Formula & Case & Theory & Remark & Result \\
\hline
HNEtMe adsorbed on α-cristobalite SiO2(101) with 2.4 OSiMe3 and 2.4 OH per nm² & intact molecule, surface coverage 0.61 nm^-2 & r²SCAN+rVV10 & distant slab atoms move, so it may depend on the cell's size; one of several forms of this termination & net atoms-in-molecules (Bader) charge on the adsorbate 0.09 e; adsorption-induced vacuum level shift -0.34 eV \\
SiH$_{2}$F_ads on molybdenum (110) & - & rev-vdW-DF2 & - & net QTAIM charge on the adsorbate -0.62 e; Δφ on adsorption at 1.12 nm² per adsorbate 0.20 eV; highest harmonic vibrational frequency of the adsorbate 1488 cm^-1 \\
SiH(NMe2)3 adsorbed on bare monoclinic HfO2(-111) & intact molecule, surface coverage 0.76 nm^-2 & r²SCAN+rVV10 & - & net atoms-in-molecules (Bader) charge on the adsorbate 0.21 e; adsorption-induced vacuum level shift -0.79 eV \\
Ir(acac)(CO)2 adsorbed on Ir(111) precovered with 7.4 Si per nm² & 1.61 nm² cell, acac: acetylacetonate & rev-vdW-DF2 & - & net QTAIM charge on the adsorbate -1.38 e; work-function difference between the surface with and without the adsorbate -0.82 eV; highest harmonic vibrational frequency of the adsorbate 3063 cm^-1 \\
SiH4 adsorbed on Ge(100)-(2×1), with one SH and one H on each dimer, and every SH on the same side of the row & coverage 0.78 per nm², intact & r²SCAN+rVV10 & - & net atoms-in-molecules (Bader) charge on the adsorbate -0.01 e; adsorption-induced vacuum level shift -0.02 eV \\
N$_{2}$O adsorbed on amorphous Si$_{3}$N$_{4}$ (NH$_{2}$: 4.3 nm⁻², NH: 4.3 nm⁻²) & intact molecule, surface coverage 0.86 nm^-2 & r²SCAN+rVV10 & one small patch, and a learned potential made the glass; the surface is metastable, as it has a lower form & net atoms-in-molecules (Bader) charge on the adsorbate -0.03 e; adsorption-induced vacuum level shift 0.09 eV \\
AlEt3 adsorbed on amorphous Al2O3 with 7.2 OH per nm² & coverage 0.90 per nm², intact & r²SCAN+rVV10 & one small patch, and a learned potential made the glass; the surface is metastable, as it has a lower form & net atoms-in-molecules (Bader) charge on the adsorbate 0.03 e; adsorption-induced vacuum level shift 0.59 eV \\
trisilylamine adsorbed on fluorinated monoclinic ZrO2(-111), with 18.0 F per nm² & coverage 0.75 per nm², intact & r²SCAN+rVV10 & the surface is metastable, as it has a lower form; a bond of the surface opens & net atoms-in-molecules (Bader) charge on the adsorbate 0.13 e; adsorption-induced vacuum level shift -0.36 eV \\
Hf(MeCp)2Me(OMe) adsorbed on bare Ru(0001) & intact molecule, surface coverage 0.63 nm^-2 & r²SCAN+rVV10 & partly dissociated, with a bond stretched by over 18%; at best metastable, as a reacted form is lower in r2SCAN+rVV10 & net atoms-in-molecules (Bader) charge on the adsorbate -0.10 e; ΔΦ$_{ads}$ -1.47 eV \\
BHOC(CH$_{3}$)(CHC(CH$_{3}$)(O)) on Rh(111) & - & rev-vdW-DF2 & - & net QTAIM charge on the adsorbate -0.27 e; Δφ on adsorption at 1.01 nm² per adsorbate -0.78 eV; highest harmonic vibrational frequency of the adsorbate 3039 cm^-1 \\
AsH$_{3}$ on W(110) precovered with 0.5 ML O in threefold hollow sites, (2×1) cell & intact molecule, surface coverage 0.88 nm^-2 & r²SCAN+rVV10 & at best metastable, as a reacted form is lower in r2SCAN+rVV10 & net atoms-in-molecules (Bader) charge on the adsorbate 0.15 e; ΔΦ$_{ads}$ -0.63 eV \\
O$_{2}$ adsorbed on the hydroxylated anatase TiO$_{2}$ (001) surface (4.7 terminal OH nm⁻²) & intact molecule, surface coverage 0.78 nm^-2 & r²SCAN+rVV10 & the real surface's reconstruction is left out & net atoms-in-molecules (Bader) charge on the adsorbate -0.01 e; adsorption-induced vacuum level shift -0.03 eV; magnitude of the net Hirshfeld spin moment on the adsorbate 1.98 Bohr magnetons \\
Ni(CH3C(O)CHC(CH2)O) adsorbed on Si-terminated NiSi2(111) & - & rev-vdW-DF2 & - & net QTAIM charge on the adsorbate -1.82 e; Δφ on adsorption at 1.15 nm² per adsorbate -0.33 eV; highest harmonic vibrational frequency of the adsorbate 3139 cm^-1 \\
Co(tmeda) adsorbed on Si-terminated CoSi2(111) & tmeda: tetramethylethylenediamine & rev-vdW-DF2 & - & net QTAIM charge on the adsorbate 0.08 e; Δφ on adsorption at 1.12 nm² per adsorbate -1.87 eV; highest harmonic vibrational frequency of the adsorbate 3050 cm^-1 \\
SiH2F adsorbed on Ni/Si-terminated NiSi(111) & - & rev-vdW-DF2 & - & net QTAIM charge on the adsorbate -0.01 e; Δφ on adsorption at 1.16 nm² per adsorbate 0.08 eV; highest harmonic vibrational frequency of the adsorbate 2155 cm^-1 \\
Zr(NMe2)4 adsorbed on bare TiN(100) & intact molecule, surface coverage 0.86 nm^-2 & r²SCAN+rVV10 & - & net atoms-in-molecules (Bader) charge on the adsorbate -0.29 e; ΔΦ$_{ads}$ -0.34 eV \\